Compound, Symmetry, Functional, Bulk modulus B [GPa]
Sr3TiGeO7, I4mm, r2SCAN meta-GGA, 152